Q: What does DFT (PBEsol) give for a neutral Zn vacancy (4-fold site) in Ca2Zn6Si3 (P31m) (33-atom cell)?
A: The average nearest-neighbor outward relaxation at the defect site is -0.158 Å and the largest displacement magnitude among host-lattice atoms is 0.183 Å.